DFT results

When the AlBrI + Br channel of gas-phase AlBr2I dissociation is calculated with r²SCAN-D4//ωB97X-D3(BJ) (remark: not checked against measurements), the D_0 is 4.09 eV.
We ran PBE0-D3(BJ)//ωB97X-D3(BJ) on the gas-phase dissociation EtSH → CH3CHSH + H (parent molecule: ethanethiol) (remark: not checked against measurements) and found that its D_0 is 3.78 eV.
When the gas-phase dissociation MeN=CH2 → CH3NCH + H (parent molecule: N-methylmethanimine) is calculated with PBE0-D3(BJ)//ωB97X-D3(BJ) (remark: not checked against measurements), the D_0 is 3.98 eV.
When the gas-phase dissociation Nb(O)Me3 → NbMe3 + O is calculated with r²SCAN-D4//ωB97X-D3(BJ) (remark: not checked against measurements), the D_0 is 8.16 eV.
When the Rh(CO) + Cl channel of gas-phase RhCl(CO) dissociation is calculated with B2GP-PLYP-D3(BJ)//ωB97X-D3(BJ) (remark: not checked against measurements; a ground state's spin is unsure), the D_0 is 3.15 eV.
When the SiH2Cl + H channel of gas-phase SiH3Cl dissociation is calculated with ωB97M-V//ωB97X-D3(BJ) (remark: not checked against measurements), the D_0 is 3.91 eV.
When the gas-phase dissociation HfMeCl2 → HfMeCl + Cl is calculated with CCSD(T)//ωB97X-D3(BJ) (remark: not checked against measurements; spin-contaminated), the D_0 is 5.20 eV.
We ran r²SCAN-D4//ωB97X-D3(BJ) on the gas-phase dissociation Te(OH)(OiPr) → Te(OiPr) + OH (remark: not checked against measurements) and found that its D_0 is 2.76 eV.
When the gas-phase dissociation ZrCl(NMe2)2 → ZrCl(NMe2) + NMe2 is calculated with ωB97M-V//ωB97X-D3(BJ) (remark: not checked against measurements; a ground state's spin is unsure), the D_0 is 4.03 eV.
We ran ωB97M-V//ωB97X-D3(BJ) on the gas-phase dissociation ClO2 → ClO + O (remark: not checked against measurements) and found that its D_0 is 2.42 eV.
When the BF + O channel of gas-phase BOF dissociation is calculated with CCSD(T)//ωB97X-D3(BJ) (remark: not checked against measurements), the D_0 is 7.28 eV.
When the unimolecular gas-phase decomposition of SnCl3(OH) to SnCl3 + OH is calculated with B2GP-PLYP-D3(BJ)//ωB97X-D3(BJ) (remark: not checked against measurements), the D_0 is 3.57 eV.
When the gas-phase reaction Mg(allyl) → Mg + allyl is calculated with PBE0-D3(BJ)//ωB97X-D3(BJ) (remark: not checked against measurements), the D_0 is 0.64 eV.
We ran ωB97M-V//ωB97X-D3(BJ) on the gas-phase dissociation Hf(MeCp)Me → Hf(MeCp) + CH3 (remark: not checked against measurements; spin-contaminated) and found that its D_0 is 3.13 eV.
We ran B2GP-PLYP-D3(BJ)//ωB97X-D3(BJ) on the WF + F channel of gas-phase WF2 dissociation (remark: not checked against measurements; a ground state's spin is unsure) and found that its D_0 is 6.54 eV.
We ran PBE0-D3(BJ)//ωB97X-D3(BJ) on the gas-phase dissociation Ru(acac)(CO)2 → Ru(acac)(CO) + CO (acac: acetylacetonato) (remark: not checked against measurements) and found that its D_0 is 2.45 eV.